Relaxed structures from a DFT study of interstitial Si at the C core of the 90° Shockley partial in SiC (F-43m)

They can include metastable forms and reference structures, such as a clean host or a free molecule. Learned potentials proposed many of the starting structures, and made any amorphous part.

The defect in the dipole's cell (C288Si289, charge +1, net moment 1 μB), relaxed in r2SCAN:
577
Lattice="15.0888 -15.1411 0.0158 16.9147 15.1411 -0.0209 0 0 12.3218" pbc="T T T"
Si 15.607 -7.256 0.005
C 15.639 -5.367 0.007
C 20.935 -5.363 0.01
Si 22.709 -4.77 0.022
Si 6.603 -4.696 0.005
Si 17.424 -4.734 0.009
C 22.771 -2.868 0.029
C 27.898 -2.948 0.017
C 6.53 -2.805 0.001
C 12.185 -2.83 0.001
C 17.515 -2.846 0.012
Si 2.89 -2.194 0.005
Si 14.019 -2.203 0.007
Si 19.299 -2.214 0.016
C 2.634 -0.306 0.027
C 14.269 -0.319 0.009
C 19.47 -0.324 0.024
Si 0.836 0.321 0
Si 16.057 0.32 0.005
Si 21.243 0.308 0.033
Si 6.056 0.365 0.013
C 27.264 2.123 -0.008
C 16.257 2.208 0.005
C 21.599 2.185 0.011
Si 18.05 2.846 0.008
Si 12.816 2.896 0.002
C 18.143 4.735 0.002
C 23.526 4.669 0.013
C 12.865 4.762 0.005
Si 25.334 5.31 -0.002
Si 14.627 5.373 0.003
Si 19.933 5.369 0.007
C 14.641 7.249 0.003
C 9.344 7.251 -0.004
C 19.962 7.261 -0.002
Si 11.112 7.847 0.017
Si 16.404 7.885 -0.004
Si 21.752 7.891 -0.001
C 11.1 9.712 0.043
C 16.375 9.771 -0.01
C 21.734 9.79 -0.011
Si 12.856 10.33 0.007
Si 18.138 10.41 -0.013
Si 14.522 12.89 -0.013
Si 10.904 0.501 0.14
Si 23.458 2.758 0.088
Si 24.555 -2.352 0.16
C 25.136 -0.517 0.597
Si 8.807 0.508 1.167
C 26.655 -0.521 1.321
C 9.408 -2.737 1.447
C 13.062 -12.94 1.538
Si 14.826 -12.293 1.544
C 14.741 -10.406 1.543
C 20.033 -10.36 1.529
Si 11.129 -9.81 1.545
Si 16.51 -9.768 1.545
C 11.127 -7.895 1.541
C 16.493 -7.882 1.544
C 21.779 -7.872 1.539
Si 12.928 -7.258 1.545
Si 23.55 -7.287 1.549
Si 18.264 -7.246 1.545
C 12.962 -5.358 1.547
C 18.293 -5.363 1.547
C 7.551 -5.304 1.54
Si 9.367 -4.666 1.504
Si 14.766 -4.733 1.549
C 20.146 -2.86 1.547
C 3.836 -2.812 1.549
Si 11.331 -2.155 1.528
C 22.132 -0.365 1.499
Si 30.24 0.309 1.525
C 3.266 2.232 1.529
C 13.635 2.216 1.545
C 8.444 2.323 1.466
Si 26.265 2.719 1.538
Si 15.409 2.848 1.548
Si 4.986 2.91 1.514
Si 10.194 2.949 1.525
C 15.49 4.734 1.544
C 20.825 4.728 1.55
C 26.237 4.654 1.527
C 10.217 4.799 1.538
Si 6.699 5.41 1.508
Si 11.988 5.377 1.544
Si 17.265 5.371 1.543
C 17.291 7.26 1.538
C 22.663 7.251 1.539
Si 13.756 7.861 1.546
Si 19.069 7.897 1.537
C 13.735 9.734 1.548
C 19.048 9.79 1.53
Si 15.482 10.385 1.534
Si 20.827 10.434 1.528
C 15.405 12.27 1.525
Si 17.139 12.927 1.522
C 16.934 14.819 1.523
Si 7.542 -7.236 1.55
C 23.55 -5.434 1.557
Si 25.307 -4.848 1.621
Si 20.067 -4.746 1.551
C 14.864 -2.841 1.555
Si 27.004 -2.356 1.553
Si 21.918 -2.26 1.561
Si 16.672 -2.205 1.554
Si 5.619 -2.143 1.563
C 5.348 -0.254 1.61
C 11.742 -0.303 1.592
C 16.87 -0.317 1.56
Si 3.496 0.347 1.56
Si 13.482 0.325 1.566
Si 18.662 0.322 1.559
C 24.362 2.1 1.625
C 18.918 2.21 1.553
Si 20.741 2.836 1.566
Si 22.637 5.333 1.562
C 11.995 7.24 1.554
C 25.289 -3.001 1.706
Si 23.908 0.231 1.819
C 9.084 -0.278 2.891
Si 27.449 0.258 2.948
Si 8.6 -2.106 3.019
C 29.318 -0.342 3.002
Si 21.327 0.279 3.045
C 27.25 2.156 3.043
Si 29.043 2.819 3.05
Si 7.577 2.953 3.015
C 7.579 4.809 3.043
Si 14.495 12.908 3.05
C 15.724 -12.925 3.083
Si 17.473 -12.282 3.089
C 12.052 -10.425 3.08
C 17.399 -10.398 3.084
Si 13.838 -9.782 3.083
Si 19.153 -9.755 3.08
C 8.44 -7.889 3.087
C 13.824 -7.888 3.083
C 19.135 -7.881 3.083
Si 15.61 -7.255 3.085
Si 20.898 -7.267 3.082
Si 10.236 -7.234 3.078
C 15.646 -5.365 3.086
C 20.908 -5.408 3.088
C 10.256 -5.308 3.067
Si 22.674 -4.84 3.092
Si 12.078 -4.707 3.087
Si 17.431 -4.732 3.087
Si 6.655 -4.638 3.087
C 22.682 -3.011 3.088
C 27.88 -2.919 3.094
C 12.157 -2.809 3.099
C 17.531 -2.844 3.088
C 6.652 -2.671 3.087
Si 2.885 -2.196 3.084
Si 14.011 -2.194 3.098
Si 19.319 -2.217 3.089
C 2.647 -0.305 3.086
C 14.266 -0.309 3.126
C 19.527 -0.327 3.077
Si 0.855 0.325 3.071
Si 10.852 0.346 3.093
Si 16.062 0.325 3.111
C 11.006 2.238 3.061
C 16.262 2.213 3.091
C 21.639 2.167 3.101
C 5.822 2.357 3.067
Si 12.779 2.852 3.079
Si 18.056 2.852 3.091
C 12.843 4.732 3.083
C 18.146 4.743 3.084
C 23.539 4.679 3.112
Si 25.348 5.326 3.076
Si 9.342 5.404 3.074
Si 14.614 5.358 3.083
Si 19.94 5.374 3.086
C 14.635 7.237 3.083
C 9.341 7.259 3.082
C 19.973 7.273 3.077
Si 11.114 7.842 3.099
Si 16.4 7.88 3.078
Si 21.768 7.91 3.076
C 11.106 9.694 3.122
C 16.374 9.765 3.073
C 21.766 9.83 3.067
Si 12.847 10.343 3.089
Si 18.136 10.407 3.069
C 18.047 12.295 3.061
Si 6.02 0.507 3.213
Si 23.519 2.757 3.168
Si 24.37 -2.353 3.251
C 23.863 -0.514 3.683
Si 8.107 0.515 4.25
C 22.32 -0.491 4.412
C 26.774 -0.387 4.509
C 13.047 -12.941 4.611
Si 14.818 -12.299 4.621
C 14.738 -10.409 4.623
C 20.031 -10.357 4.63
Si 11.153 -9.781 4.62
Si 16.508 -9.771 4.625
C 11.141 -7.876 4.617
C 16.492 -7.884 4.625
C 21.781 -7.871 4.623
Si 23.55 -7.276 4.639
Si 7.543 -7.231 4.627
Si 12.938 -7.249 4.622
Si 18.262 -7.249 4.624
C 12.972 -5.354 4.621
C 18.291 -5.369 4.627
C 23.551 -5.419 4.646
C 7.551 -5.303 4.626
Si 20.065 -4.759 4.628
Si 9.365 -4.665 4.619
Si 14.775 -4.73 4.626
C 20.143 -2.882 4.629
C 3.82 -2.83 4.618
C 14.882 -2.841 4.629
C 9.4 -2.738 4.617
Si 21.917 -2.319 4.616
Si 26.985 -2.282 4.612
Si 16.693 -2.203 4.63
Si 5.585 -2.143 4.624
C 16.924 -0.316 4.634
Si 3.436 0.339 4.644
Si 18.727 0.321 4.621
Si 30.183 0.306 4.562
C 3.259 2.232 4.619
C 13.62 2.22 4.626
C 18.932 2.212 4.625
C 8.435 2.326 4.55
Si 15.402 2.849 4.624
Si 20.756 2.831 4.624
Si 26.345 2.807 4.616
Si 4.982 2.916 4.619
Si 10.189 2.905 4.6
C 15.485 4.734 4.624
C 20.829 4.729 4.623
C 26.28 4.709 4.608
C 10.213 4.772 4.611
Si 22.637 5.35 4.631
Si 6.7 5.408 4.595
Si 11.983 5.367 4.625
Si 17.263 5.371 4.621
C 11.993 7.23 4.633
C 17.29 7.258 4.618
C 22.661 7.263 4.618
Si 13.755 7.858 4.623
Si 19.067 7.894 4.615
C 13.734 9.731 4.619
C 19.044 9.784 4.608
Si 15.478 10.39 4.609
Si 20.822 10.425 4.606
C 15.395 12.28 4.593
Si 17.133 12.931 4.595
C 16.914 14.824 4.578
Si 25.314 -4.832 4.673
C 25.298 -2.979 4.715
Si 11.287 -2.156 4.653
C 5.175 -0.281 4.679
C 11.555 -0.27 4.699
Si 13.409 0.339 4.656
C 24.56 2.14 4.706
Si 25.025 0.254 4.885
C 7.83 -0.282 5.958
Si 27.599 0.256 6.048
C 10.272 -5.331 6.147
C 27.876 -2.93 6.143
Si 8.322 -2.137 6.091
C 19.633 -0.33 6.121
C 29.389 -0.345 6.11
Si 21.519 0.273 6.072
C 21.68 2.172 6.138
C 27.275 2.153 6.144
C 5.875 2.261 6.143
Si 29.054 2.829 6.141
Si 7.587 2.941 6.103
C 7.578 4.799 6.13
Si 25.352 5.335 6.149
C 16.376 9.772 6.15
C 21.735 9.794 6.149
Si 18.138 10.411 6.147
C 18.048 12.299 6.138
Si 14.498 12.901 6.128
C 15.715 -12.926 6.164
Si 17.465 -12.28 6.169
C 12.057 -10.417 6.162
C 17.398 -10.393 6.166
Si 13.842 -9.777 6.165
Si 19.151 -9.735 6.162
C 8.443 -7.882 6.168
C 13.826 -7.883 6.164
C 19.141 -7.861 6.165
Si 15.612 -7.252 6.166
Si 10.243 -7.241 6.158
Si 20.91 -7.244 6.164
C 15.648 -5.361 6.169
C 20.935 -5.368 6.171
Si 22.708 -4.773 6.187
Si 6.604 -4.694 6.166
Si 12.09 -4.717 6.161
Si 17.436 -4.73 6.169
C 22.768 -2.882 6.19
C 6.531 -2.804 6.163
C 12.189 -2.826 6.162
C 17.542 -2.84 6.17
Si 2.89 -2.193 6.165
Si 14.024 -2.199 6.166
Si 19.343 -2.215 6.164
C 2.633 -0.306 6.188
C 14.273 -0.315 6.167
Si 0.834 0.323 6.157
Si 16.065 0.324 6.155
Si 6.058 0.365 6.175
C 16.26 2.213 6.162
C 11.063 2.349 6.156
Si 18.056 2.85 6.155
Si 23.539 2.777 6.179
Si 12.813 2.898 6.164
C 18.144 4.738 6.161
C 23.544 4.694 6.166
C 12.863 4.763 6.167
Si 9.343 5.394 6.15
Si 14.625 5.375 6.164
Si 19.936 5.369 6.156
C 9.341 7.252 6.162
C 14.641 7.25 6.163
C 19.963 7.262 6.155
Si 11.112 7.844 6.173
Si 16.403 7.887 6.157
Si 21.752 7.897 6.154
C 11.099 9.702 6.191
Si 12.846 10.342 6.152
Si 24.55 -2.33 6.299
Si 10.901 0.503 6.303
C 25.104 -0.509 6.658
Si 8.807 0.51 7.33
C 26.637 -0.516 7.429
C 9.409 -2.735 7.608
C 8.443 2.324 7.629
C 13.058 -12.941 7.696
Si 14.822 -12.294 7.704
C 14.741 -10.406 7.705
C 20.034 -10.357 7.691
Si 11.136 -9.804 7.702
Si 16.511 -9.767 7.706
C 11.132 -7.89 7.702
C 16.495 -7.881 7.707
C 21.779 -7.866 7.703
Si 12.932 -7.255 7.705
Si 23.547 -7.277 7.717
Si 7.544 -7.23 7.71
Si 18.267 -7.242 7.707
C 12.966 -5.355 7.707
C 18.3 -5.359 7.71
C 23.549 -5.419 7.73
C 7.552 -5.3 7.703
Si 9.368 -4.663 7.665
Si 14.771 -4.731 7.708
Si 20.077 -4.738 7.712
C 20.167 -2.851 7.714
C 3.836 -2.811 7.71
C 14.872 -2.838 7.711
Si 27.001 -2.35 7.683
Si 11.332 -2.154 7.688
Si 16.685 -2.205 7.704
Si 21.948 -2.242 7.726
Si 5.619 -2.142 7.725
C 16.902 -0.317 7.687
C 22.204 -0.35 7.699
Si 3.495 0.347 7.72
Si 13.483 0.326 7.722
Si 18.709 0.315 7.651
Si 30.21 0.307 7.651
C 3.266 2.233 7.69
C 13.636 2.218 7.704
C 18.934 2.202 7.688
Si 26.278 2.735 7.68
Si 15.41 2.85 7.704
Si 20.752 2.832 7.673
Si 4.986 2.912 7.675
Si 10.194 2.95 7.688
C 15.49 4.735 7.704
C 20.833 4.727 7.691
C 26.248 4.666 7.686
C 10.217 4.8 7.701
Si 6.699 5.414 7.671
Si 11.988 5.379 7.706
Si 17.267 5.37 7.7
Si 22.637 5.353 7.694
C 11.994 7.241 7.714
C 17.292 7.26 7.698
C 22.663 7.263 7.695
Si 13.754 7.865 7.702
Si 19.07 7.896 7.695
C 13.73 9.739 7.697
C 19.048 9.79 7.69
Si 15.478 10.389 7.688
Si 20.827 10.434 7.689
C 15.396 12.274 7.67
Si 17.132 12.929 7.674
C 16.915 14.821 7.668
Si 25.314 -4.856 7.763
C 25.308 -3.027 7.822
C 5.347 -0.254 7.771
C 11.744 -0.302 7.751
C 24.391 2.144 7.758
Si 24.039 0.265 7.913
C 9.085 -0.278 9.053
C 29.334 -0.346 9.148
Si 27.465 0.226 9.085
C 15.722 -12.926 9.243
Si 17.472 -12.281 9.249
C 12.045 -10.439 9.241
C 17.4 -10.395 9.246
Si 13.835 -9.788 9.244
Si 19.156 -9.748 9.242
C 8.441 -7.894 9.249
C 13.821 -7.894 9.244
C 19.141 -7.871 9.246
Si 15.608 -7.257 9.246
Si 10.235 -7.238 9.238
Si 20.906 -7.249 9.246
C 15.644 -5.368 9.247
C 10.255 -5.311 9.228
Si 12.078 -4.709 9.246
Si 17.429 -4.734 9.248
Si 6.655 -4.638 9.249
C 27.887 -2.925 9.236
C 17.524 -2.849 9.248
C 6.651 -2.671 9.249
Si 2.882 -2.196 9.243
Si 19.308 -2.227 9.245
Si 8.6 -2.105 9.18
C 2.64 -0.305 9.242
C 19.461 -0.339 9.214
Si 0.845 0.323 9.222
Si 16.073 0.322 9.25
Si 21.199 0.299 9.156
C 27.232 2.124 9.204
C 11.008 2.237 9.222
C 16.268 2.209 9.242
C 5.823 2.358 9.228
Si 18.063 2.844 9.236
Si 23.464 2.825 9.231
Si 29.041 2.804 9.211
Si 12.781 2.853 9.239
Si 7.577 2.955 9.176
C 12.844 4.733 9.245
C 18.151 4.736 9.238
C 7.58 4.811 9.205
Si 25.346 5.324 9.225
Si 9.342 5.407 9.236
Si 14.615 5.359 9.243
Si 19.942 5.369 9.236
C 14.633 7.24 9.242
C 9.342 7.263 9.244
C 19.974 7.27 9.234
Si 16.399 7.88 9.237
Si 21.768 7.91 9.236
C 16.371 9.767 9.23
C 21.766 9.83 9.229
Si 12.85 10.339 9.24
Si 18.134 10.407 9.227
C 18.042 12.295 9.217
Si 14.503 12.906 9.2
C 20.922 -5.379 9.256
Si 22.688 -4.788 9.267
C 22.726 -2.919 9.282
C 12.158 -2.81 9.257
Si 14.012 -2.195 9.253
C 14.274 -0.311 9.275
Si 10.854 0.346 9.253
C 21.587 2.204 9.257
C 23.528 4.711 9.257
Si 11.115 7.844 9.26
C 11.107 9.698 9.281
Si 24.476 -2.358 9.358
Si 6.02 0.508 9.373
C 24.55 -0.523 9.54
Si 23.314 0.548 10.284
Si 8.107 0.515 10.411
Si 30.194 0.297 10.722
C 8.436 2.326 10.71
C 16.92 14.822 10.737
C 13.044 -12.95 10.774
Si 14.818 -12.303 10.782
C 14.736 -10.413 10.785
C 20.033 -10.354 10.791
Si 11.139 -9.81 10.781
Si 16.508 -9.771 10.786
C 11.127 -7.898 10.778
C 16.491 -7.885 10.787
C 21.784 -7.863 10.784
Si 12.929 -7.261 10.783
Si 23.553 -7.268 10.798
Si 7.541 -7.237 10.789
Si 18.263 -7.246 10.786
C 12.964 -5.364 10.782
C 18.29 -5.365 10.79
C 23.56 -5.404 10.807
C 7.55 -5.308 10.787
Si 25.325 -4.829 10.84
Si 9.364 -4.669 10.78
Si 14.768 -4.736 10.786
Si 20.063 -4.744 10.794
C 20.135 -2.862 10.8
C 3.818 -2.831 10.778
C 14.871 -2.847 10.788
C 9.4 -2.74 10.778
Si 21.903 -2.263 10.811
Si 27.058 -2.337 10.794
Si 11.288 -2.158 10.812
Si 16.678 -2.209 10.788
Si 5.584 -2.144 10.785
C 21.895 -0.378 10.795
C 27.035 -0.447 10.751
C 5.172 -0.281 10.838
C 16.894 -0.322 10.789
Si 3.432 0.338 10.802
Si 13.417 0.336 10.812
Si 18.674 0.317 10.788
C 3.259 2.233 10.779
C 13.625 2.218 10.784
C 18.913 2.204 10.786
Si 26.348 2.743 10.77
Si 15.408 2.844 10.782
Si 4.982 2.917 10.779
Si 10.19 2.905 10.76
Si 20.714 2.852 10.796
C 26.239 4.649 10.77
C 15.488 4.731 10.782
C 20.821 4.737 10.787
C 10.214 4.772 10.77
Si 22.627 5.348 10.797
Si 6.701 5.412 10.755
Si 11.983 5.368 10.787
Si 17.267 5.365 10.78
C 11.993 7.234 10.796
C 17.29 7.255 10.777
C 22.659 7.258 10.781
Si 13.755 7.858 10.784
Si 19.068 7.891 10.775
C 13.733 9.732 10.78
C 19.043 9.782 10.767
Si 15.479 10.389 10.769
Si 20.82 10.424 10.768
C 15.395 12.28 10.754
Si 17.135 12.93 10.755
C 25.332 -2.967 10.887
C 11.561 -0.272 10.857
C 24.387 2.05 10.869
Si 25.367 0.042 11.113
C 7.829 -0.283 12.118
C 15.716 -12.927 12.325
Si 17.466 -12.281 12.329
C 12.048 -10.428 12.324
C 17.398 -10.393 12.327
Si 13.838 -9.782 12.326
Si 19.152 -9.735 12.323
C 8.436 -7.901 12.327
C 13.82 -7.89 12.325
C 19.141 -7.86 12.326
Si 10.235 -7.253 12.32
Si 20.911 -7.242 12.325
C 10.268 -5.34 12.307
Si 12.085 -4.723 12.322
Si 8.322 -2.138 12.251
C 29.465 -0.354 12.311
Si 27.711 0.24 12.3
C 5.875 2.261 12.303
C 11.064 2.347 12.315
Si 29.056 2.823 12.304
Si 7.587 2.941 12.262
C 7.579 4.798 12.289
Si 9.344 5.393 12.308
C 18.048 12.298 12.301
